First-principles data

| crystal | case | method | result |
|---|---|---|---|
| gaseous SiMe2(OMe) | name: methoxodimethylsilicon | ωB97M-V without VV10//ωB97X-D3(BJ) | dipole moment 1.01 D |
| gaseous Ta(NtBu)Cl3 | - | PBE0-D3(BJ) | dipole moment 2.11 D; HOMO level -7.88 eV; theoretical ΔE_HOMO-LUMO 5.84 eV; zero-point vibrational energy 342.4 kJ mol⁻¹; standard molar entropy at 298 K 477 J/(mol K); calculated harmonic wavenumber of the strongest IR absorption band 1346 1/cm |
| gaseous Co(SiF3)(CO)4 | from the crystal with space group Cmce, 4 formula units per primitive cell | rev-vdW-DF2 | dipole moment 2.62 D; lowest harmonic frequency 37 1/cm; Co-C bond length (avg.) 1.787 Å; Co-Si bond length (avg.) 2.250 Å |
| gaseous YFCl2 | name: dichlorofluoroyttrium | ωB97M-V without VV10//ωB97X-D3(BJ) | dipole moment 0.56 D |
| gaseous Al(CH3)ClI | - | ωB97X-D3(BJ) | dipole moment 1.95 D |
| isolated neutral W–Tl diatomic system | lowest electronic state found, positive when Tl carries the partial positive charge | scalar-relativistic r2SCAN | dipole at 1 Å internuclear separation -4.00 D; dipole at 1.1 Å internuclear separation 0.19 D; dipole at 1.2 Å internuclear separation -0.25 D; dipole at 1.3 Å internuclear separation -2.68 D; dipole at 1.4 Å internuclear separation -2.20 D; dipole at 1.5 Å internuclear separation -3.17 D |
| isolated neutral Ca–Ba diatomic system | lowest electronic state found, positive when Ba carries the partial positive charge | scalar-relativistic r2SCAN | dipole at 0.7 Å internuclear separation -2.17 D; dipole at 0.8 Å internuclear separation -0.36 D; dipole at 0.9 Å internuclear separation 1.04 D; dipole at 1 Å internuclear separation 2.69 D; dipole at 1.1 Å internuclear separation 2.55 D; dipole at 1.2 Å internuclear separation 1.69 D |
| gaseous TiCpMe3 | - | PBE0-D3(BJ) | dipole moment 1.08 D; HOMO level -7.24 eV; theoretical ΔE_HOMO-LUMO 5.95 eV; zero-point vibrational energy 493.4 kJ mol⁻¹; standard molar entropy at 298 K 468 J/(mol K); calculated harmonic wavenumber of the strongest IR absorption band 832 1/cm |
| gaseous BOCl | name: chlorooxoboron | ωB97M-V without VV10//ωB97X-D3(BJ) | dipole moment 2.81 D |
| isolated neutral Ge–As diatomic system | lowest electronic state found, positive when As carries the partial positive charge | scalar-relativistic r2SCAN | dipole at 0.25 Å internuclear separation 1.25 D; dipole at 0.3 Å internuclear separation 0.99 D; dipole at 0.35 Å internuclear separation 0.76 D; dipole at 0.4 Å internuclear separation 0.57 D; dipole at 0.45 Å internuclear separation 0.75 D; dipole at 0.5 Å internuclear separation 0.41 D |
| isolated neutral Br–I diatomic system | lowest electronic state found, positive when I carries the partial positive charge | scalar-relativistic r2SCAN | dipole at 0.3 Å internuclear separation -3.08 D; dipole at 0.35 Å internuclear separation -1.84 D; dipole at 0.4 Å internuclear separation -2.28 D; dipole at 0.45 Å internuclear separation -2.53 D; dipole at 0.5 Å internuclear separation -1.37 D; dipole at 0.6 Å internuclear separation -1.03 D |
| gaseous CF2CCHCCF | - | PBE0-D3(BJ) | electric dipole moment 1.62 D; HOMO energy -7.76 eV; theoretical E_LUMO − E_HOMO 6.05 eV; ZPE 116.8 kJ mol⁻¹; standard molar entropy at 298 K 362 J/(mol K) |